Simulation summary

According to rev-vdW-DF2//r2SCAN+rVV10, initially bare monoclinic HfO2(-111), after replacing 6.9 O per nm² by 2 F each (1.31 nm² cell) has a change in the vacuum level from the unmodified surface, with potentials aligned deep in the slab of 2.43 eV. At the RPBE//r2SCAN+rVV10 level, a rearranged form of bare β-Si3N4(0001), after replacing 2 N by 3 O at 0.7 places per nm² (1.50 nm² cell) shows a change in the vacuum level from the unmodified surface, with potentials aligned deep in the slab of 0.06 eV. At the RPBE//r2SCAN+rVV10 level, Si(110), each top Si atom capped by one H, after adsorption of 3.2 H nm⁻² (1.25 nm² cell) (remark: a rebuilt layer, which a real surface needn't reach; r2SCAN+rVV10 missed its lab check on level shifts) shows a change in the vacuum level from the unmodified surface, with potentials aligned deep in the slab of 0.05 eV. According to HSE06//r2SCAN+rVV10, InGaZnO4 (amorphous, OH-terminated, rearranged) with Br substituted for OH at an areal density of 3.4 nm⁻² (1.16 nm² cell) (remark: a rebuilt layer, which a real surface needn't reach; one patch of a glass that a learned potential made) has a change in the vacuum level from the unmodified surface, with potentials aligned deep in the slab of 0.71 eV. According to RPBE//r2SCAN+rVV10, AlN(10-10), with one OH on each top Al and one H on each top N, after replacing 1.1 OH per nm² by Cl (0.93 nm² cell) (remark: the starting surface has a lower form) has a change in the vacuum level from the unmodified surface, with potentials aligned deep in the slab of 0.33 eV. At the HSE06//r2SCAN+rVV10 level, the surface obtained by adsorbing 2.6 HF per nm² on the bare (101) face of anatase TiO2 (1.16 nm² cell) shows a change in the vacuum level from the unmodified surface, with potentials aligned deep in the slab of 0.13 eV. At the r2SCAN+rVV10 level, HF/a-Al2O3 (coverage 7.2 nm⁻², clean starting surface) (1.11 nm² cell) (remark: a rebuilt layer, which a real surface needn't reach; one patch of a glass that a learned potential made) shows a change in the vacuum level from the unmodified surface, with potentials aligned deep in the slab of 0.54 eV. According to HSE06//r2SCAN+rVV10, hydroxylated wurtzite ZnO(0001) with 5.6 bridging OH per nm², plus 7.4 HCl per nm² adsorbed on it (1.08 nm² cell) (remark: a rebuilt layer, which a real surface needn't reach; the polar slab has an unscreened field) has a change in the vacuum level from the unmodified surface, with potentials aligned deep in the slab of 2.74 eV. According to r2SCAN+rVV10, initially bare Ge(100), with buckled dimers (p(2×2)), after adsorbing 6.3 HBr per nm² (1.28 nm² cell) (remark: a rebuilt layer, which a real surface needn't reach; this method missed its lab check on level shifts) has a change in the vacuum level from the unmodified surface, with potentials aligned deep in the slab of 0.91 eV.